Calculated properties

DFT (r2SCAN) run on MgCdS2 (P-4m2), (100) surface, 10.2 Å film finished: ionization energy = 6.3 eV
DD-RSH-CAM run on KBiSSe (R3m), neutral Se_S defect, periodic cell with 28 atoms finished: calculated widest gap in the density of states around EF = 2.019 eV, calculated occupied-unoccupied gap = 2.019 eV